SrAg2F4 [C2/m] was studied in r²SCAN, where its elastic tensor component C<sub>44</sub> equals 4.6 GPa, its elastic tensor component C<sub>55</sub> equals 10.2 GPa, its elastic tensor component C<sub>66</sub> equals 3.8 GPa, its elastic tensor component C<sub>15</sub> equals -1.7 GPa, its elastic tensor component C<sub>25</sub> equals -10.7 GPa and its elastic tensor component C<sub>35</sub> equals -15.9 GPa. Cu1 Sr1 Zn3 [#63] was studied in r²SCAN, where its elastic tensor component C<sub>11</sub> equals 74.4 GPa, its elastic tensor component C<sub>12</sub> equals 53.0 GPa, its elastic tensor component C<sub>13</sub> equals 52.7 GPa, its elastic tensor component C<sub>22</sub> equals 73.3 GPa, its elastic tensor component C<sub>23</sub> equals 52.9 GPa and its elastic tensor component C<sub>33</sub> equals 68.6 GPa. C<sub>9</sub>H<sub>10</sub>Br<sub>3</sub>NO [#2] was studied in r2SCAN+rVV10, where its elastic tensor component C<sub>24</sub> equals -0.6 GPa, its elastic tensor component C<sub>25</sub> equals -0.1 GPa, its elastic tensor component C<sub>26</sub> equals -0.4 GPa, its elastic tensor component C<sub>34</sub> equals 0.4 GPa, its elastic tensor component C<sub>35</sub> equals 2.0 GPa and its elastic tensor component C<sub>36</sub> equals 1.2 GPa. Ag2 Hg1 S1 Se3 Si1 [#8] was studied in r2SCAN+rVV10, where its elastic tensor component C<sub>46</sub> equals -1.1 GPa. Au1 Mg1 Sr1 Zn2 [#44] was studied in r²SCAN, where its elastic tensor component C<sub>11</sub> equals 70.7 GPa, its elastic tensor component C<sub>12</sub> equals 43.9 GPa, its elastic tensor component C<sub>13</sub> equals 47.4 GPa, its elastic tensor component C<sub>22</sub> equals 67.9 GPa, its elastic tensor component C<sub>23</sub> equals 45.7 GPa and its elastic tensor component C<sub>33</sub> equals 84.4 GPa. Within r2SCAN+U, Fe1 Mg6 O8 V1 [#65] is found to have an elastic tensor component C<sub>44</sub> of 126 GPa, an elastic tensor component C<sub>55</sub> of 124 GPa and an elastic tensor component C<sub>66</sub> of 51.5 GPa. Within r²SCAN, Cr1 Cs1 Li1 O4 [#14] is found to have an elastic tensor component C<sub>44</sub> of 16.0 GPa, an elastic tensor component C<sub>55</sub> of 12.2 GPa, an elastic tensor component C<sub>66</sub> of 7.3 GPa, an elastic tensor component C<sub>15</sub> of -4.5 GPa, an elastic tensor component C<sub>25</sub> of 0.5 GPa and an elastic tensor component C<sub>35</sub> of -0.3 GPa. Na2ZnCoF6 [P21/c] was studied in r2SCAN+U, where its elastic tensor component C<sub>11</sub> equals 112 GPa, its elastic tensor component C<sub>12</sub> equals 63.6 GPa, its elastic tensor component C<sub>13</sub> equals 46.4 GPa, its elastic tensor component C<sub>22</sub> equals 143 GPa, its elastic tensor component C<sub>23</sub> equals 51.7 GPa and its elastic tensor component C<sub>33</sub> equals 130 GPa. Within r²SCAN, La1 Mn1 N4 Sr1 [#11] is found to have an elastic tensor component C<sub>44</sub> of 32.8 GPa, an elastic tensor component C<sub>55</sub> of 33.6 GPa, an elastic tensor component C<sub>66</sub> of 29.9 GPa, an elastic tensor component C<sub>15</sub> of -29.4 GPa, an elastic tensor component C<sub>25</sub> of -3.2 GPa and an elastic tensor component C<sub>35</sub> of -23.1 GPa. Tl<sub>2</sub>Ni(H<sub>2</sub>P<sub>2</sub>O<sub>7</sub>)<sub>2</sub>·2H<sub>2</sub>O [#2] was studied in r2SCAN+U+rVV10, where its elastic tensor component C<sub>24</sub> equals 1.3 GPa, its elastic tensor component C<sub>25</sub> equals 6.5 GPa, its elastic tensor component C<sub>26</sub> equals -6.3 GPa, its elastic tensor component C<sub>34</sub> equals 3.8 GPa, its elastic tensor component C<sub>35</sub> equals 5.8 GPa and its elastic tensor component C<sub>36</sub> equals 0.2 GPa. Au1 Nb1 V1 [#2] was studied in r²SCAN, where its elastic tensor component C<sub>45</sub> equals 24.5 GPa, its elastic tensor component C<sub>46</sub> equals 2.1 GPa and its elastic tensor component C<sub>56</sub> equals -0.8 GPa. Cu1 Pd2 Y2 [#71] was studied in r²SCAN, where its elastic tensor component C<sub>44</sub> equals 13.2 GPa, its elastic tensor component C<sub>55</sub> equals 15.2 GPa and its elastic tensor component C<sub>66</sub> equals 44.9 GPa. C1 N1 Ta4 [#12] was studied in r²SCAN, where its elastic tensor component C<sub>44</sub> equals 194 GPa, its elastic tensor component C<sub>55</sub> equals 163 GPa, its elastic tensor component C<sub>66</sub> equals 102 GPa, its elastic tensor component C<sub>15</sub> equals -10.1 GPa, its elastic tensor component C<sub>25</sub> equals 37.5 GPa and its elastic tensor component C<sub>35</sub> equals -10.8 GPa. Nb2 Pd4 Pt1 [#12] was studied in r²SCAN, where its elastic tensor component C<sub>44</sub> equals 106 GPa, its elastic tensor component C<sub>55</sub> equals 74.8 GPa, its elastic tensor component C<sub>66</sub> equals 102 GPa, its elastic tensor component C<sub>15</sub> equals -22.8 GPa, its elastic tensor component C<sub>25</sub> equals 6.6 GPa and its elastic tensor component C<sub>35</sub> equals 1.1 GPa. Al1 Au1 Te2 [#84] was studied in r2SCAN+rVV10, where its elastic tensor component C<sub>11</sub> equals 20.5 GPa, its elastic tensor component C<sub>12</sub> equals 14.4 GPa, its elastic tensor component C<sub>13</sub> equals 6.2 GPa, its elastic tensor component C<sub>33</sub> equals 38.8 GPa, its elastic tensor component C<sub>44</sub> equals 4.3 GPa and its elastic tensor component C<sub>66</sub> equals 14.6 GPa. Ca1 Rh1 Sn1 [#129] was studied in r²SCAN, where its elastic tensor component C<sub>11</sub> equals 118 GPa, its elastic tensor component C<sub>12</sub> equals 43.2 GPa, its elastic tensor component C<sub>13</sub> equals 41.7 GPa, its elastic tensor component C<sub>33</sub> equals 96.6 GPa, its elastic tensor component C<sub>44</sub> equals 23.5 GPa and its elastic tensor component C<sub>66</sub> equals 54.6 GPa. K2NaCo(CN)6 [P21/c] was studied in r²SCAN, where its elastic tensor component C<sub>44</sub> equals 8.5 GPa, its elastic tensor component C<sub>55</sub> equals 5.9 GPa, its elastic tensor component C<sub>66</sub> equals 11.3 GPa, its elastic tensor component C<sub>15</sub> equals 0.3 GPa, its elastic tensor component C<sub>25</sub> equals 1.6 GPa and its elastic tensor component C<sub>35</sub> equals 0.0 GPa. Within r²SCAN, Al1 Ba1 Ga1 O4 [#5] is found to have an elastic tensor component C<sub>11</sub> of 123 GPa, an elastic tensor component C<sub>12</sub> of 63.6 GPa, an elastic tensor component C<sub>13</sub> of 49.9 GPa, an elastic tensor component C<sub>22</sub> of 117 GPa, an elastic tensor component C<sub>23</sub> of 49.7 GPa and an elastic tensor component C<sub>33</sub> of 139 GPa. Li3 Np1 S4 [#13] was studied in r²SCAN, where its elastic tensor component C<sub>46</sub> equals -3.9 GPa. Within r²SCAN, P2 S6 Tl2 [#71] is found to have an elastic tensor component C<sub>11</sub> of 34.9 GPa, an elastic tensor component C<sub>12</sub> of 6.3 GPa, an elastic tensor component C<sub>13</sub> of 7.9 GPa, an elastic tensor component C<sub>22</sub> of 21.1 GPa, an elastic tensor component C<sub>23</sub> of 11.7 GPa and an elastic tensor component C<sub>33</sub> of 41.7 GPa. Co1 Fe1 Ga1 Nb1 [#216] was studied in r²SCAN, where its elastic tensor component C<sub>11</sub> equals 277 GPa, its elastic tensor component C<sub>12</sub> equals 126 GPa and its elastic tensor component C<sub>44</sub> equals 121 GPa. Within r²SCAN, Ag2 Al1 Mg1 Zn1 [#156] is found to have an elastic tensor component C<sub>11</sub> of 126 GPa, an elastic tensor component C<sub>12</sub> of 49.8 GPa, an elastic tensor component C<sub>13</sub> of 45.4 GPa, an elastic tensor component C<sub>33</sub> of 195 GPa, an elastic tensor component C<sub>44</sub> of 20.9 GPa and an elastic tensor component C<sub>14</sub> of -3.2 GPa. B1 Re3 [#63] was studied in r²SCAN (remark: elastically unstable), where its elastic tensor component C<sub>11</sub> equals 619 GPa, its elastic tensor component C<sub>12</sub> equals 280 GPa, its elastic tensor component C<sub>13</sub> equals 278 GPa, its elastic tensor component C<sub>22</sub> equals 620 GPa, its elastic tensor component C<sub>23</sub> equals 292 GPa and its elastic tensor component C<sub>33</sub> equals 595 GPa. Within r²SCAN, Ir1 Ti6 Zn5 [#65] is found to have an elastic tensor component C<sub>44</sub> of 96.4 GPa, an elastic tensor component C<sub>55</sub> of 101 GPa and an elastic tensor component C<sub>66</sub> of 14.3 GPa. Cu6Fe2SnS8 [P-4m2] was studied in r²SCAN, where its elastic tensor component C<sub>11</sub> equals 129 GPa, its elastic tensor component C<sub>12</sub> equals 41.2 GPa, its elastic tensor component C<sub>13</sub> equals 59.8 GPa, its elastic tensor component C<sub>33</sub> equals 110 GPa, its elastic tensor component C<sub>44</sub> equals 39.7 GPa and its elastic tensor component C<sub>66</sub> equals 20.8 GPa. Within r2SCAN+rVV10, Ba1 Bi1 Sn1 Zn2 [#129] is found to have an elastic tensor component C<sub>11</sub> of 79.4 GPa, an elastic tensor component C<sub>12</sub> of 43.6 GPa, an elastic tensor component C<sub>13</sub> of 32.7 GPa, an elastic tensor component C<sub>33</sub> of 84.7 GPa, an elastic tensor component C<sub>44</sub> of 34.6 GPa and an elastic tensor component C<sub>66</sub> of 23.6 GPa. C7H5N3O2 [P-1] was studied in r2SCAN+rVV10, where its elastic tensor component C<sub>24</sub> equals 2.0 GPa, its elastic tensor component C<sub>25</sub> equals 1.4 GPa, its elastic tensor component C<sub>26</sub> equals 3.7 GPa, its elastic tensor component C<sub>34</sub> equals 17.2 GPa, its elastic tensor component C<sub>35</sub> equals 8.3 GPa and its elastic tensor component C<sub>36</sub> equals 9.5 GPa. O5 Ta1 V1 [#85] was studied in r²SCAN, where its elastic tensor component C<sub>16</sub> equals -1.9 GPa. Within r²SCAN, Tl2SnO3 [Pnma] is found to have an elastic tensor component C<sub>11</sub> of 90.9 GPa, an elastic tensor component C<sub>12</sub> of 26.7 GPa, an elastic tensor component C<sub>13</sub> of 22.4 GPa, an elastic tensor component C<sub>22</sub> of 168 GPa, an elastic tensor component C<sub>23</sub> of 20.8 GPa and an elastic tensor component C<sub>33</sub> of 50.9 GPa. P1 S4 Sc1 [#2] was studied in r2SCAN+rVV10, where its elastic tensor component C<sub>24</sub> equals -1.6 GPa, its elastic tensor component C<sub>25</sub> equals -0.4 GPa, its elastic tensor component C<sub>26</sub> equals -1.6 GPa, its elastic tensor component C<sub>34</sub> equals 2.3 GPa, its elastic tensor component C<sub>35</sub> equals 0.7 GPa and its elastic tensor component C<sub>36</sub> equals 1.0 GPa. Within r2SCAN+U, Na2CuMnF8 [C2/m] is found to have an elastic tensor component C<sub>11</sub> of 69.5 GPa, an elastic tensor component C<sub>12</sub> of 8.2 GPa, an elastic tensor component C<sub>13</sub> of 15.5 GPa, an elastic tensor component C<sub>22</sub> of 129 GPa, an elastic tensor component C<sub>23</sub> of 47.6 GPa and an elastic tensor component C<sub>33</sub> of 114 GPa. Sc2 Y3 [#166] was studied in r²SCAN, where its elastic tensor component C<sub>11</sub> equals 87.3 GPa, its elastic tensor component C<sub>12</sub> equals 28.4 GPa, its elastic tensor component C<sub>13</sub> equals 16.4 GPa, its elastic tensor component C<sub>33</sub> equals 85.2 GPa, its elastic tensor component C<sub>44</sub> equals 25.1 GPa and its elastic tensor component C<sub>14</sub> equals -13.8 GPa.